Calculated properties

Formula & System & Theory & Remark & Ionization energy [eV] \\
\hline
WMo3SSe7 & sheet, -2% biaxial strain in its plane & WC & doubtful & 5.4 \\